bare Re(0001), ordered monolayer of the amine C4H11N (R-NH2 → RNH2*, R = butyl), 3.81 molecules per nm², 1 per cell
functional: rev-vdW-DF2
count of tail torsion angles in the gauche state: 0 per cell
average number of molecule–surface bonds: 1 per molecule
bond length between the molecule's anchoring N atom and the substrate Re: 2.29 Å

bare Ru(10$\bar{1}$0) substrate, ordered monolayer of the thiol C8H18S (R-SH → RS* + ½ H2, R = octyl), 4.36 molecules per nm², 1 per cell
functional: rev-vdW-DF2
count of tail torsion angles in the gauche state: 0 per cell
average number of molecule–surface bonds: 2 per molecule
mean S_ads–Ru_surf bond length: 2.34 Å

bare Al(111) substrate, ordered monolayer of the carboxylic acid C13H23F3O2 (R-COOH → RCOO* + ½ H2, R = 12,12,12-trifluorododecyl), 4.84 molecules per nm², 1 per cell
functional: rev-vdW-DF2
count of tail torsion angles in the gauche state: 0 per cell
average number of molecule–surface bonds: 2 per molecule
mean O_ads–Al_surf bond length: 1.93 Å

unmodified WO$_{3}$(001) in the monoclinic phase, ordered monolayer of the phosphonic acid C11H23O3P (R-PO(OH)2 → RPO3H* + H*, R = undec-10-enyl, H* on a surface anion), 1.84 molecules per nm², 1 per cell
functional: rev-vdW-DF2
remark: protons moved, so the layer isn't quite the equation's product
count of tail torsion angles in the gauche state: 0 per cell
average number of molecule–surface bonds: 1 per molecule
bond length between the molecule's anchoring O atom and the substrate W: 2.12 Å